First-principles data

HSE06-D3(BJ)//r²SCAN+rVV10 gives the reaction O-Ge(OEt)3* + NH3 → O-Ge(NH2)(OEt)2* + EtOH (co-reactant's ligand exchange; following O-H* + Ge(OEt)4 → O-Ge(OEt)3* + EtOH; the grafted Ge is bonded to one O of the surface) on α-cristobalite SiO2(101) with 4.9 single silanols per nm² (1.63 nm² cell) (remark: r2SCAN+rVV10 missed its lab check on barriers; a higher saddle may lie on the way) an E_act (adsorbed reactants → TS) of 0.88 eV, a transition-state energy relative to the separated reactants of 0.13 eV, a back-reaction barrier from the surface-bound products of 0.51 eV and an overall ΔE‡ including the desorption step (greatest rise from any state to any that follows it) of 1.18 eV.